{"compound": "monoclinic P8 Sr5", "space_group": "C2/m, #12", "system": "temperature: 600", "method": "Boltzmann equation in the hybrid HSE06", "mean lattice thermal conductivity at 600 K by the Boltzmann equation in HSE06 [W/(m K)]": 1.09, "lattice thermal conductivity in its worst direction at 600 K by the Boltzmann equation in HSE06 [W/(m K)]": 1.04, "ratio of the best direction's lattice thermal conductivity to the worst's at 600 K by the Boltzmann equation in HSE06": 1.13, "mean width of the phonons, as a share of their frequency, at 600 K by the Boltzmann equation in HSE06 [%]": 4.73, "share of the lattice thermal conductivity that is tunnelling between modes at 600 K by the Boltzmann equation in HSE06 [%]": 17.63}